Computed values

compound & system & theory & remark & result \\
\hline
interstitial H close to the interface of Al$_{2}$O$_{3}$ on the In-terminated (001) surface of InAs & 2.1 Å into the InAs from interface 2, the lower cation-terminated (001) face of InAs against Al2O3, bonded to 1 As at charge +1, bonded to 1 In at charge -1 & HSE06 & one site in one model & net magnetic moment (spin only) in charge state +1 0.00 μ_B; shortest bond distance from the H atom, to a neighbouring As, charge state +1 1.517 Å; intrinsic atomic orbital (IAO) partial charge of H in charge state +1 0.04 e \\
an O vacancy near the interface of amorphous Y2O3 on amorphous SiO2 & 1.7 Å into the amorphous Y2O3 from interface 1, at a site bonded to 4 Y & HSE06 & one site in one model & net magnetic moment (spin only) in charge state +1 1 μ_B; nearest Y–Y spacing across the vacancy for q = +1 3.41 Å; Hirshfeld spin moment of the Y atom carrying the most spin, charge state +1 0.34 μ_B \\
one Si atom on free-standing graphene with a single C vacancy whose 3 rim atoms are replaced by N & at the saddle point for passage through the sheet & r2SCAN+rVV10 & - & net spin magnetisation 1 μ_B \\
hydrogen interstitial close to the amorphous Al$_{2}$O$_{3}$/amorphous SiO$_{2}$ interface & amorphous SiO$_{2}$ layer, 4.7 Å away from interface 1, bonded to 1 oxygen when the charge is +1 and to 1 silicon when it is -1 & HSE06 & one site in one model & net magnetic moment (spin only) in charge state -1 0.00 μ_B; shortest bond distance from the H atom, to a neighbouring Si, charge state -1 1.480 Å; intrinsic atomic orbital (IAO) partial charge of H in charge state -1 -0.22 e \\
As vacancy in the interface region of Al$_{2}$O$_{3}$ on As-terminated In$_{0.5}$Ga$_{0.5}$As(001) & 6.8 Å from interface 1 toward the In$_{0.5}$Ga$_{0.5}$As bulk, top As-terminated (001) In$_{0.5}$Ga$_{0.5}$As/Al$_{2}$O$_{3}$ boundary, bonds to 2 Ga + 2 In & HSE06 & one site in one model & net magnetic moment (spin only) in charge state +2 1 μ_B; nearest In–In spacing across the vacancy for q = +2 3.90 Å; Hirshfeld spin moment of the In atom carrying the most spin, charge state +2 0.28 μ_B \\
As at the Ga site near the GaAs(110) interface with HfO$_{2}$ on top & interface 2, lower (110) surface of GaAs adjoining HfO$_{2}$: site 1.1 Å within GaAs, bonded to 3 As + 1 O & HSE06 & one site in one model; the defect moves or rebonds away from this site & net magnetic moment (spin only) in charge state -2 0.00 μ_B; distance from the As atom to its nearest bonded neighbour, As, charge state -2 2.461 Å; intrinsic atomic orbital (IAO) partial charge of As in charge state -2 0.16 e \\
nitrogen vacancy with added oxygen near the interface between Si$_{3}$N$_{4}$ and (001) silicon & 0.3 Å from interface 1 on the amorphous Si$_{3}$N$_{4}$ side & HSE06 & one site in one model & net magnetic moment (spin only) in charge state -1 0.00 μ_B; shortest bond distance from the O atom, to a neighbouring Si, charge state -1 1.623 Å; intrinsic atomic orbital (IAO) partial charge of O in charge state -1 -0.90 e \\
O vacancy near the interface of amorphous Al$_{2}$O$_{3}$ on monolayer WSe$_{2}$ & at a depth of 4.1 Å in amorphous Al$_{2}$O$_{3}$ from interface 1, 4-fold coordinated by Al & HSE06+D3(BJ) & one site in one model & net magnetic moment (spin only) in charge state +1 1 μ_B; nearest Al–Al spacing across the vacancy for q = +1 2.77 Å; Hirshfeld spin moment of the Al atom carrying the most spin, charge state +1 0.29 μ_B \\
H at an interstitial site near the interface between (001)-oriented bixbyite In$_{2}$O$_{3}$ and an amorphous Al$_{2}$O$_{3}$ overlayer & amorphous Al$_{2}$O$_{3}$ layer, 1.2 Å away from interface 1, bonded to 1 oxygen when the charge is +1 and to 2 indium when it is -1 & HSE06 & one site in one model & net magnetic moment (spin only) in charge state +1 0.00 μ_B; shortest bond distance from the H atom, to a neighbouring O, charge state +1 0.987 Å; intrinsic atomic orbital (IAO) partial charge of H in charge state +1 0.37 e \\
nitrogen substituting for oxygen near the interface of amorphous HfO$_{2}$ on amorphous InGaZn$_{4}$O$_{7}$ & z = 2.9 Å into a-InGaZn$_{4}$O$_{7}$ (z = 0 at interface 2), bonding neighbors: 1 Ga, 3 Zn & HSE06 & one site in one model & net magnetic moment (spin only) in charge state 0 1 μ_B; shortest bond distance from the N atom, to a neighbouring Zn, charge state 0 1.918 Å; intrinsic atomic orbital (IAO) partial charge of N in charge state 0 -1.11 e; Hirshfeld spin moment of the N atom carrying the most spin, charge state 0 0.71 μ_B \\
Si on C's site near the interface of nitrided SiO2 on the polar faces of 4H-SiC & 5.8 Å into the 4H-SiC from interface 2, the C face, (000-1), of 4H-SiC against nitrided SiO2, at a site bonded to 4 Si & HSE06 & one site in one model & net magnetic moment (spin only) in charge state +1 1 μ_B; distance from the Si atom to its nearest bonded neighbour, Si, charge state +1 2.155 Å; intrinsic atomic orbital (IAO) partial charge of Si in charge state +1 -0.11 e; Hirshfeld spin moment of the Si atom carrying the most spin, charge state +1 0.23 μ_B \\
O vacancy near the interface of amorphous HfO$_{2}$ on monolayer WS$_{2}$ & at a depth of 3.0 Å in amorphous HfO$_{2}$ from interface 2, 4-fold coordinated by Hf & HSE06+D3(BJ) & one site in one model & net magnetic moment (spin only) in charge state +2 0.00 μ_B; nearest Hf–Hf spacing across the vacancy for q = +2 3.39 Å \\
interstitial Ir atom in a-SiOₓ (x = 1.5) & charge +1 e, most stable site in each amorphous cell, cell-averaged & r2SCAN & the glass is a bond-switching model & M$_{tot}$ 0.0 μ_B \\
In substituting for P near the pseudomorphic In$_{0.5}$Ga$_{0.5}$As/InP(001) interface & 8.1 Å inside the InP layer from interface no. 1, 4-fold In coordination & HSE06 & one site in one model & net magnetic moment (spin only) in charge state 0 2 μ_B; distance from the In atom to its nearest bonded neighbour, In, charge state 0 2.696 Å; intrinsic atomic orbital (IAO) partial charge of In in charge state 0 -0.18 e; Hirshfeld spin moment of the In atom carrying the most spin, charge state 0 0.54 μ_B \\